Calculated properties

- Al2Si2O7 (space group C2/c), (110) surface, ending in O (out of SiO) over Si (out of SiO) and O, from the bulk band edges: r²SCAN ionization energy 8.27 eV
- CdZnSn2As4 (space group I-4), (101) surface, ending in half a plane of As over Zn, As and Sn, from the bulk band edges: HSE ionization energy 4.89 eV
- Na$_4$Ga$_3$Ge$_3$O$_{12}$Br sodalite, (211) surface, terminated by half a layer of O over O, half a layer of Na, NaGaGeO (out of NaGaGeO$_2$) and 2 O, from the bulk band edges: HSE ionization energy 8.34 eV
- BeGeAsP (space group Cc), (001) surface, ending in half a plane of AsP over BeGe, from the bulk band edges: HSE ionization energy 5.67 eV
- SrY$_2$O$_4$ (space group Pnma), (001) surface, terminated by O over O and Sr, from the bulk band edges: HSE ionization energy 6.31 eV
- Ba3NiTa2O9 (space group P-3m1), (0001) surface, ending in half a plane of Ni over Ba, from the bulk band edges: HSE ionization energy 5.28 eV
- Rb2PuCl5 (space group Pnma), (010) surface, ending in Rb over Cl, from the bulk band edges: r2SCAN+rVV10 ionization energy 4.45 eV
- BaY$_2$NiO$_5$ (space group Immm), (010) surface, terminated by 2 O over BaY$_2$NiO, from the bulk band edges: HSE ionization energy 6.18 eV
- spinel MnGa$_2$O$_4$, (110) surface, terminated by half a layer of Ga over O, from the bulk band edges: r2SCAN+U ionization energy 6.05 eV
- Ba2Sb2O2Se3 (space group C2/m), (31-1) surface, ending in O over Se, from the bulk band edges: HSE ionization energy 4.12 eV
- CoAuF6 (space group P-1), (-212) surface, ending in half a plane of F over half a plane of F and F, from the bulk band edges: r2SCAN+U+rVV10 ionization energy 9.50 eV
- Cs$_3$AlTe$_3$ (space group P2$_1$/c), (010) surface, terminated by Cs over Te, from the bulk band edges: r2SCAN+rVV10 ionization energy 4.09 eV
- CuMgO$_2$ (space group Cmme), (201) surface, terminated by O over Cu$_2$Mg$_2$O$_2$, from the bulk band edges: r²SCAN ionization energy 4.22 eV
- NiS$_6$F$_2$ (space group C2/m), (11$\bar{1}$) surface, terminated by 2 S over F, from the bulk band edges: r2SCAN+rVV10 ionization energy 5.75 eV
- GeO (space group Pca2$_1$), (010) surface, terminated by Ge over O, from the bulk band edges: r2SCAN+rVV10 ionization energy 5.15 eV
- RbTbS2 (space group R-3m), (10-11) surface, ending in half a plane of Rb over S, from the bulk band edges: HSE (remark: 4f levels left out) ionization energy 4.88 eV
- Rb$_2$Pd$_3$Se$_4$ (space group Fddd), (001) surface, terminated by Rb over 2 Se, from the bulk band edges: HSE ionization energy 4.05 eV
- beta-FeP4 (space group C2/c), (001) surface, ending in P over P and Fe, from the bulk band edges: r²SCAN ionization energy 5.86 eV
- BiNiO$_3$ (space group P2$_1$/m), (110) surface, terminated by O over O and 2 Ni, from the bulk band edges: HSE ionization energy 7.40 eV
- TlYTe$_2$ (space group R$\bar{3}$m), (10$\bar{1}$4) surface, terminated by Te over TlY, from the bulk band edges: HSE ionization energy 4.07 eV
- FeNF$_2$ (space group C2/m), (401) surface, terminated by F over Fe, from the bulk band edges: HSE ionization energy 6.85 eV
- Sr$_3$Zr$_2$O$_7$ (space group I4/mmm), (001) surface, terminated by O over Sr, from the bulk band edges: r²SCAN ionization energy 4.51 eV
- gurimite (Ba$_3$V$_2$O$_8$), (01$\bar{1}$2) surface, terminated by O over Ba, from the bulk band edges: HSE ionization energy 6.81 eV
- AlCrF$_6$ (space group R$\bar{3}$), (01$\bar{1}$2) surface, terminated by F over 2 F, from the bulk band edges: r2SCAN+U ionization energy 9.77 eV
- HfZrO$_4$ (space group P2$_1$), (10$\bar{1}$) surface, terminated by 2 O over O, from the bulk band edges: r²SCAN ionization energy 6.24 eV
- BaGaAlTe$_4$ (space group P4/nbm), (110) surface, terminated by half a layer of Ba over Te, from the bulk band edges: r2SCAN+rVV10 ionization energy 4.05 eV
- K$_2$NaFeO$_3$ (space group Cmme), (111) surface, terminated by K over O, from the bulk band edges: HSE ionization energy 3.68 eV
- LaNiSb (space group F$\bar{4}$3m), (111) surface, terminated by half a layer of La over Ni, from the bulk band edges: HSE ionization energy 2.01 eV
- SrSn$_2$O$_3$ (space group Pcca), (010) surface, terminated by 2 Sn over 3 O, from the bulk band edges: HSE ionization energy 5.80 eV
- InSb$_2$S$_4$Cl (space group C2/m), (10$\bar{1}$) surface, terminated by SCl over Sb, from the bulk band edges: HSE ionization energy 6.26 eV
- La2AgF8 (space group C2/m), (110) surface, ending in F over LaF, from the bulk band edges: r²SCAN ionization energy 7.36 eV
- SrYAgSe$_3$ (space group Cmcm), (001) surface, terminated by half a layer of SrAgSe over Se, from the bulk band edges: r2SCAN+rVV10 ionization energy 4.96 eV